r2SCAN predicts that the (0001) surface of Y5Ge3 (P63/mcm) (ending in half a plane of Y over Y3Ge3) has a surface energy of 1.2 J m-2.

r2SCAN predicts that a (10-1) slab of hafnium zirconate (HfZrO4) (#4) (outermost layer 2 O, subsurface O) has a surface energy of 1.7 J m-2.

r2SCAN+rVV10 predicts that a HgCdS2(010) slab (#33) (outermost layer HgCdS2, subsurface HgCdS2) has a surface energy of 0.4 J m-2.

r2SCAN gives a Ba3LaIrO6(01-12) slab (#167) (outermost layer a half layer of BaLa, subsurface O) (remark: The ionisation energy lies outside the usual range, so it may be wrong) a surface energy of 1.2 J m-2.